According to PBEsol, B1 SrSe has a lattice parameter a of 6.196 Å, a theoretical density of 4.653 g/cm³, an average nearest-neighbor distance of 3.098 Å and a mean Sr–neighbor distance (6 nearest neighbors) of 3.098 Å. When it is measured, a = 6.24 Å (NaCl type) and the density is 4.53 g/cm³ (rock-salt, calculated density).